{"formula": "amorphous SiO2 functionalized with Si-CH3 at 4.1 groups per nm²", "case": "etch step (*O)3Si(CH3) + HF(g) + H2O(g) → (*O)2SiF(CH3) + *OH + H2O(g) (HF breaking the Si-O back bond, with H2O as the proton's relay), Si site with initial Si-O bond lengths of 1.61, 1.64 and 1.66 Å and Si-C of 1.84 Å, cleavage of the 1.66 Å bond, 1.45 nm² surface cell", "xc": "HSE06-D3(BJ)//r2SCAN+rVV10", "remark": "may include the release of crowding strain; one patch of a glass that a learned potential made; one site of one small amorphous model", "computed E_g (thin slab with surface states, after the step, any gaseous product desorbed) [eV]": 6.67, "slab HOMO energy vs. vacuum after reaction, with any gas-phase product removed [eV]": -7.76, "E_LUMO of the reacted slab (E_vac = 0, any gas product removed) [eV]": -1.10}
{"formula": "non-crystalline In–Ga–Zn oxide with [In]:[Ga]:[Zn] = 1:1:4", "case": "O atom (neighbours Zn at 1.99 Å (which has 4 O), Zn at 2.01 Å (4 O), Zn at 2.11 Å (4 O), In at 2.18 Å (6 O)), defect-free, melt-quenched sample 4", "xc": "HSE06 ΔSCF on r2SCAN geometries", "remark": "not checked against measurements; a learned potential made the glass", "ΔBE(O 1s) relative to the O mean in the defect-free film [eV]": 0.01}
{"formula": "cubic scandium oxide", "sg": "No. 206", "case": "interstitial boron, in the lowest-lying minimum on its diffusion path", "xc": "HSE06", "remark": "a rival form or path lies close; not checked against measurements", "V_rel (q = +3, E_F = VBM) [Å^3]": 11.8, "ΔV_rel (q = +3, E_F = E_C) [Å^3]": 15.7}
{"formula": "V_O + H near the interface of a-HfO2 on a-In3GaZn2O8", "case": "d_int = 0.1 Å (in a-HfO2, from interface #1)", "xc": "TASK", "remark": "one site in one model; shallow levels aren't counted; the passivant doesn't stay bonded at the defect; includes a wider rearrangement of the stack", "preferred charge state for a Fermi level at the valence band top of amorphous In3GaZn2O8 [e]": 3, "q at E_F = E_CBM of amorphous In3GaZn2O8 [e]": 1}